DFT results

We ran r2SCAN+rVV10 on Pb2HfSe4 (space group Pbam, No. 55) (temperature: 300) and found that its lattice thermal conductivity along the c axis at 300 K (BTE, r2SCAN) is 1.35 W m-1 K-1.
When monoclinic LaTaO4 (space group P2_1/c, No. 14) is calculated with DFT-HSE06, the calculated VBM–CBM gap is 5.12 eV.
We ran DFT-r2SCAN on Zr6CN5 (space group P-31m, No. 162) and found that its shear modulus G is 151 GPa and its modulus of elasticity is 378 GPa.
When the (001) surface of NaAg2Tl (space group Pmma) is calculated with DFT-r2SCAN, the WF is 3.40 eV.